## W2OF8 (C2/m), Nb(W), 1 of 6 replaced
HSE06 results
calculated largest gap near EF: 4.995 eV
calculated E_LUMO − E_HOMO: 0.000 eV

## BaZn (Pm-3m), (110)-oriented surface, 22.6 Å thick film
r2SCAN results
⟨dNN⟩: 3.441 Å
slab thickness between the outermost nuclei: 20.36 Å
closest atom–atom distance: 3.347 Å

## Sc4AsPSb2 (P4/mmm)
MACE-MPA-0 (machine-learned potential) results
volume per atom: 23 Å³ per atom

## Cu3AsSe4 (P-43m), P(Se), doped with 25% phosphorus
r2SCAN results
density of states within about 0.4 eV of the Fermi energy: 0.445 states/eV per atom